DFT results

Formula  Space group  System  Functional  Remark  Substitutional energy [eV]
Zn2AlNO2  Cmc21  Ga substituting for Zn, 1 in 12  SOGGA  doubtful: it includes the strain energy of another functional's geometry  0.36